Computed values

AlN(0001), with three F for every four top Al atoms, surface Al atom (bonded to 3 N, and to Cl of the adsorbate; 1.8 Å below the adsorbate-free surface's top heavy atom; one of 2 alike) beside intact adsorbed BCl3, coverage 1.00 per nm²; r2SCAN on r2SCAN+rVV10 geometries (remark: the slab has an unscreened polarization field; a bond of the surface opens); atoms-in-molecules (AIM) charge on Al in the ground state 2.39 e; Bader atomic charge q(Al) in the core-hole final state, hole charge counted 2.63 e; max–min spread in initial-state Al 2p3/2 chemical shifts among like atoms 0.08 eV
bare non-crystalline Al2O3, surface Al atom (bonded to 3 O, and to O of the adsorbate; 0.2 Å below the adsorbate-free surface's top heavy atom) beside intact adsorbed EtOH, adsorbed at an areal density of 0.90/nm²; r2SCAN on r2SCAN+rVV10 geometries (remark: one small patch, and a learned potential made the glass; at best metastable, as a reacted form is lower); atoms-in-molecules (AIM) charge on Al in the ground state 2.47 e; Bader atomic charge q(Al) in the core-hole final state, hole charge counted 2.95 e